DFT results

(10-10) α-quartz SiO2 bearing 7.6 vicinal OH groups per nm², etch step (*O)3Si(OH) + H2O(g) → (*O)2Si(OH)2 + *OH (H2O breaking the Si-O back bond), cell area 1.31 nm² / r2SCAN+rVV10 (remark: charges from the smooth valence density) / total Bader charge of the atoms that came from the gas (at the transition state) -0.07 e / total Bader charge of the atoms that came from the gas (with the products adsorbed) -0.11 e
β-Si3N4(0001) with 6.0 × 10¹⁴ NH2/cm² and 6.0 × 10¹⁴ NH/cm², etch step (*N)2(*NH)ZrF + HCl(g) → (*N)2ZrClF···*NH2 (HCl adding across the Zr-N back bond (to *NH); Zr in place of the reacting Si atom; the site also has a dative bond to *NH), cell area 1.50 nm² / r2SCAN+rVV10 (remark: charges from the smooth valence density) / total Bader charge of the atoms that came from the gas (after the step, with any gaseous product gone) -0.25 e